Calculated properties

Formula, Space group, Case, experiment, Theory, Remark, Result
Sr3Ti2SnO9, P4/mmm, -, -, GGA-PBEsol, doubtful: it includes the strain energy of another functional's geometry, ΔEf -3.10 eV/atom
SrCaZr2O6, P4/mmm, -, -, SevenNet-l3i5+D3(BJ) (machine-learned potential), -, ΔEf -3.20 eV/atom
K4SnS4, P-43m, -, -, GGA-PBE, -, ΔEf -0.97 eV/atom
CdSnF6, R-3, +4.5% (0001) biaxial strain, -, GGA-PBE, -, average in-plane stress (tensile positive) 0.631 GPa
Cd4Mg2SeS5, P3m1, -, -, MACE-MPA-0+D3(BJ) (machine-learned potential), -, ΔEf -0.93 eV/atom
6H-zinc monosulfide, -, -4.5% strain applied along the [0001] axis, unstrained ZnS (phase not stated): electronic permittivity = 5.07 (300 K), r2SCAN+D3(BJ)-ATM, -, ⟨ε∞⟩ 5.446
zinc-blende SiGe, F-43m, +1.2% (110) biaxial strain, -, HSEsol, -, calculated Eg (direct) 2.224 eV
SiC, P63mc, -0.8% biaxial strain in the (0001) plane, "unstrained SiC (3C, F-43m): smallest direct gap = 6.0 eV (298 K)", RPBE, -, calculated Eg (direct) 3.135 eV
silver monoiodide-IV, -, -, AgI (cubic): band gap = 2.8 eV, r2SCAN0, -, calculated energy gap 3.20 eV
K2Co3O4, C2/c, -, -, r2SCAN meta-GGA, -, largest atomic spin magnetic moment 2.540 μ_B
Sc2AlN3, R3, -, -, r2SCAN meta-GGA, -, single-crystal elastic constant C13 130.5 GPa; single-crystal elastic constant C33 139.8 GPa; single-crystal elastic constant C44 132.7 GPa; isotropic Poisson ratio (VRH) 0.315; polycrystalline longitudinal sound velocity 8.258 km s⁻¹; transverse sound velocity vt of the polycrystalline aggregate 4.291 km s⁻¹
LaMn2Li3, P6/mmm, -2.4% strain applied along the [1-100] axis, -, PW91, -, "near-Fermi-level density of states (DOS, window half-width ≈ 0.4 eV) 0.738 states/eV per atom; largest atomic spin magnetic moment 3.494 μ_B"